DFT results

crystal	space group	system	method	remark	result
a shorted capacitor of wurtzite AlN (0001) between Pt(111) electrodes	-	8 cation planes thick, fcc Pt strained to fit the film, abrupt single-domain model, with 1 N added for each outermost cation at its top interface, polarized toward the top interface	r²SCAN+rVV10	not checked against measurements; an electrode reconstructed	out-of-plane electric field in the film (negative if it opposes the polarization) -6.5 MV/cm
O vacancy near the amorphous La₂O₃/amorphous HfO₂ interface	-	site in the amorphous La₂O₃ film, 1.2 Å off interface 1, bonds to 1 hafnium and 3 lanthanum	HISS	one site in one model; includes a wider rearrangement of the stack; not converged with the cell's size; a lower structure may be missing; the same calculation in HSE06 missed its lab check	effective correlation energy U (charge +1) 0.22 eV
amorphous ternary oxide containing gallium and zinc in a mole ratio of 1 to 2	-	H atom (of a hydroxyl; nearest O at 0.985 and 1.84 Å; its O has Zn at 1.99 Å (which has 4 O), Zn at 2.01 Å (4 O), Zn at 2.03 Å (5 O)) at interstitial H (charge +1; as a hydroxyl; nearest metals Zn at 2.4 Å, Zn at 2.4 Å, Zn at 2.4 Å, Ga at 2.6 Å and Zn at 2.8 Å)	LAK on r²SCAN geometries	such values missed their lab check, which had only other elements; a learned potential made the glass; includes a lasting rearrangement of the glass	quadrupole coupling C_Q of ²H 0.229 MHz; field-gradient asymmetry η 0.03
orthorhombic Hf0.5Zr0.5O2(100) on amorphous SiO2	-	O atom (bonded to 2 Si at 1.70 to 1.75 Å, 1 Zr at 2.33 Å and 1 Hf at 2.59 Å; 2.3 Å from the defect's centre; 0.2 Å into the amorphous SiO2 from the interface) at an O vacancy (charge 0; 0.4 Å into the orthorhombic Hf0.5Zr0.5O2 from the interface) in a stack	HSE06	one small model of the interface; the alloy is an ordered stand-in	intrinsic-atomic-orbital (IAO) charge of O (ground state) -0.86 e
amorphous HfO2 between W(110) electrodes with 6.2 more O per nm²	-	W atom (bonded to 1 H at 1.89 Å, 1 O at 2.33 Å and 6 W at 2.67 to 3.22 Å; bonded to the added H; in the electrode's outer plane) at H on O's site (1.3 Å outside the electrode's outer plane) in a stack	r²SCAN	one small model of the interface; the stack has a lower, rebuilt form	Bader charge of W (ground state) 0.25 e
amorphous ternary oxide containing indium and gallium in a mole ratio of 2 to 1	-	Ga atom (bonded to 4 O; 2.65 Å from the defect) at interstitial H (charge -1; as H on metal; nearest metals In at 1.7 Å, Ga at 2.6 Å, In at 2.8 Å, In at 3.0 Å and In at 3.4 Å)	HSE06 on r²SCAN geometries	such values missed their lab check; a learned potential made the glass; usually not the lowest form at this charge; includes a lasting rearrangement of the glass	quadrupole coupling C_Q of ⁷¹Ga 13.5 MHz
amorphous In-Ga oxide (In:Ga = 1:5)	-	O atom (bonded to 3 Ga; 3.00 Å from the defect) at interstitial H (charge -1; as a hydroxyl; nearest metals Ga at 2.6 Å, In at 2.7 Å, Ga at 2.8 Å, Ga at 2.9 Å and Ga at 3.2 Å)	HSE06 on r²SCAN geometries	such values missed their lab check; a learned potential made the glass; metals trap two of the electrons, and in HSE06 such forms are almost never as stable as charge +1; includes a lasting rearrangement of the glass	quadrupole coupling C_Q of ¹⁷O 4.99 MHz
(101)-oriented α-cristobalite SiO₂ with a single-silanol surface concentration of 4.9 × 10¹⁴ cm⁻²	-	O atom (in C3H9O5Si; bonded to O and Si) of the adsorbed product of the step O-SiMe(OMe)2* + O3 → O-Si(OMe)2(OOOMe)* (earlier: SiMe(OMe)3 binds at O-H and loses OMe as MeOH), adsorbate coverage of 0.61 per nm²	r²SCAN+rVV10	the product may have lower forms	bond length O-O 1.52 Å; bond length O-Si 1.65 Å; height above the adsorbate-free surface's top heavy atom 2.4 Å
gas-phase dissociation Si(OMe)3(acac)⁻ → Si(OMe)3 + acac⁻	-	acac: acetylacetonato	ωB97M-V//ωB97X-D3(BJ)	not checked against measurements	dissociation energy at 0 K 2.57 eV
Mo(110) covered by half a monolayer of O in 3-fold hollow sites with (2×1) periodicity	-	band of the symmetric C-H stretch of CH3 bonded to Si (3 modes per cell) at the reacting site after the step SiMe3(NMe2) → SiMe3* + NMe2*, supercell cross-section 1.1 nm²	PBEsol	such values missed their lab check in r2SCAN+rVV10; the product may have lower forms	harmonic wavenumber (intensity-weighted mean) 2945 cm-1
monoclinic hafnium(IV) oxide	P2₁/c	Zr_Hf-Sc_Hf pair, charge 0, spin 1/2, about C1 symmetry, nucleus: Zr with 7 O at 2.02 to 2.28 Å, part of the defect, 3.77 Å from the atom with the most spin	HSE06	the isotropic part is numerically unsure by about 3 MHz; the isotropic part lacks core polarization	principal ⁹¹Zr hyperfine value (smallest in size) 0.24 MHz; principal ⁹¹Zr hyperfine value (middle in size) 0.47 MHz; principal ⁹¹Zr hyperfine value (largest in size) 0.55 MHz
hydroxylated monoclinic ZrO2(-111), with 4.5 bridging OH per nm²	-	surface O atom (bonded to 3 Zr, and to Hf of the adsorbate; 1.0 Å below the adsorbate-free surface's top heavy atom) beside the adsorbed product of the step O-Hf(NEtMe)3* + H2O → O-Hf(NEtMe)2(OH)* + HNEtMe (earlier: Hf(NEtMe)4 binds at O-H and loses NEtMe as HNEtMe), coverage 0.75 per nm²	PBEsol ΔSCF on r²SCAN+rVV10 geometries	its lab check passed, but had no case like this; the product may have lower forms	core-level O 1s binding energy (from the vacuum level of the adsorbate-free surface, calibrated to one measured line) 534.77 eV; core-level O 1s binding-energy shift (relative to the substrate's own line) -0.06 eV
intermediate of the gas-phase ligand exchange WO2Cl2 + Al(N(CH3)2)3 → WO2(N(CH3)2)Cl + Al(N(CH3)2)2Cl	-	in the singlet state, with the new bonds and those yet to be cleaved	PW6B95-D3(BJ)//ωB97X-D3(BJ)	not checked against measurements	enthalpy at 298 K relative to the separated reactants -142.1 kJ/mol
bare NiAl(110)	-	ordered monolayer of the phosphonic acid C18H39O3P (R-PO(OH)2 → RPO3* + H2, R = octadecyl)	optB88-vdW on rev-vdW-DF2 geometries	this kind of calculation missed its lab check; at one density or more, the molecules pull a cation off the surface, and may etch it	packing density with the lowest energy per molecule (out of 3.46 and 4.33) 3.46 molecules/nm²
formation of SiH₃SiH₂* and H* from Si₂H₆* on the Ni/Si-terminated NiSi(111) slab with CH₂CHCH₂ preadsorbed at a surface density of 1.7 nm⁻²	-	cell cross-section 1.16 nm^2	RPBE//rev-vdW-DF2	not checked against measurements; an adsorbed state may be short-lived; it may split as it lands	reaction energy (each species adsorbed separately) -1.16 eV
a parallel bilayer of MoSi2N4 sliding from AbBcBbA BcCaCcB to AbBcBbA CaAbAaC stacking	-	under a vertical pressure of 2 GPa, sites lettered from the bottom, anions in capitals	LDA	the same calculation in r2SCAN+rVV10 missed its lab check	width of a shear domain wall (Frenkel-Kontorova model) 5.80 nm
H₃O⁺-mediated Si–O bond hydrolysis in Si(CH₃)(OH)₂–OSiH₃ (low-k SiCOH cluster model) in aqueous solution	-	extra explicit waters: 4, etchant: 1 M, mechanism: associative	ωB97M-V/C-PCM//B3LYP-D4	this method missed its lab check; in ωB97M-V/SMD it lies below a neighboring minimum, so is no barrier from that side; probably too high, as the hydronium must stay beside the bond	Gibbs energy of the first transition state relative to the separated reactants (Si-O forms and 2 H transfers, 25 °C) 77.6 kJ/mol
ZrO₂, tetragonal, S.G. P42/nmc, cation sites 3.12% Ge and 3.12% Ti	-	relaxed lattice parameters and positions (zero stress), one Zr₃₀GeTiO₆₄ SQS, no configurational averaging	r²SCAN	the same calculation in r2SCAN+rVV10 missed its lab check	energy relative to the polar Pca21 phase -0.1 meV per formula unit
4H-carborundum	-	Oᵢ-Cᵢ pair, spin magnetic moments of 0 and 1 μB in charge states +2 and +1, respectively	HSE06	such barriers missed their lab check, and real ones can be far lower	classical capture barrier from the configuration-coordinate curves (electron capture at charge +2) 1.81 eV; Marcus capture barrier (electron capture at charge +2) 1.43 eV; classical capture barrier from the configuration-coordinate curves (hole capture at charge +1) 0.30 eV; Marcus capture barrier (hole capture at charge +1) 0.29 eV
an extra Br atom in amorphous W2N	-	in one cell, at the most stable site, with nearby atoms W 2.47, W 2.57, W 2.72, N 2.81, W 3.11 Å away, without zero-point energy	r²SCAN	not checked against measurements; the glass itself settled at a site, which makes this unsure; a most stable site has a host atom moved to another place, and a lower one may have been missed; a learned potential made the glass	solution energy at the most stable site (per atom, from Br2 gas) 0.68 eV
polar Pca2_1 Hf₀.₅Zr₀.₅O₂(001) slab between the O faces of two IrO₂(100) electrodes shorted together	-	8 cation planes thick, ordered alloy, rutile IrO2 strained to fit the film, abrupt single-domain model, polarization counted from cubic fluorite, with 1 O added for each outermost cation at its top interface, at the bottom electrode	LDA on r²SCAN+rVV10 geometries	the same calculation in r2SCAN+rVV10 missed its lab check; carriers spilled into the film in r2SCAN+rVV10, so barriers and fields reflect a pinned band edge, not the interface; includes any change in the interface's bonding	change in the electron barrier on polarization switching (pointing away from the electrode minus toward it) 1.76 eV
gaseous LaCl2(NHtBu)⁻	-	doublet, anion of: (tert-butylamido)dichlorolanthanum	ωB97X-D3(BJ)	-	Hirshfeld charge on the La atom 0.23 e; Hirshfeld charge on each Cl atom -0.43 e; Hirshfeld charge on the tert-butylamido ligand -0.37 e; Hirshfeld spin population on the La atom 0.91; Hirshfeld spin population on each Cl atom 0.01; Hirshfeld spin population on the tert-butylamido ligand 0.07
Ru(0001) with one hcp-bound O atom per four top-layer Ru atoms (2×2 periodicity)	-	C atom (in C14H17Ru; bonded to 2 H and C, and to 2 Ru of the surface) of the adsorbed product of the step Ru(EtCp)2 → C14H17Ru* + H* (Ru(EtCp)2 dissociates at a C-H bond of an ethyl's CH3), adsorbate coverage of 0.99 per nm²	RPBE ΔSCF on r²SCAN+rVV10 geometries	not checked against measurements; the product may have lower forms	core-level C 1s binding-energy shift (relative to C bonded to H, 2 C and Ru in gaseous Ru(EtCp)2, the lower in binding energy of 2 such, after adding the adsorbate-free surface's work function) -1.09 eV
amorphous HfAl2O5	-	reaction Al-O + H2 → Al-H + H-O of one molecule with one Al-O bond, at one 1.8 Å bond picked for a low transition state, with the attacked Al bonded to 4 O, and the leaving O to 3 Al at angles of 120° and 131° to the bond	r²SCAN on r²SCAN+rVV10 geometries	the same calculation in r2SCAN+rVV10 missed its lab check on reaction energies; a learned potential made the glass; other bonds change too; the search is unsure in glasses with a metal; includes a lasting rearrangement of the glass	reaction energy (from the free gas and the empty glass, negative if favourable) 0.74 eV